Simulation summary

At the r²SCAN level, Bi on the Si site (Bi_Si) in orthorhombic CdLi2SiO4 (Pmn21, no. 31) (site fraction 1/4) shows a lattice constant a of 6.620 Å, a lattice parameter b of 5.464 Å, a lattice parameter c of 5.144 Å, a mean dopant-site bond length (CN = 4) of 2.096 Å and a volume change per atom of 6.385 %.

According to r²SCAN, tetragonal AlAuTi (I4mm, no. 107) has a D(E) averaged from about 0.2 eV below to about 0.2 eV above EF of 0.498 states/eV per atom and an average vF of 4.386 10⁵ m/s.